Computed values

compound	space group	system	method	remark	⁹¹Zr Fermi contact term A$_{iso}$ [MHz]
monoclinic ZrO2	P21/c	La on Zr's site next to Ti on Zr's site, charge 0, spin 1/2, about C1 symmetry, nucleus: Zr with 7 O at 2.02 to 2.36 Å, 2.18 Å from the atom with the most spin	PBEsol on HSE06 geometries	a lower, rearranged state exists; the isotropic part is numerically unsure by about 3 MHz; the isotropic part lacks core polarization	9.36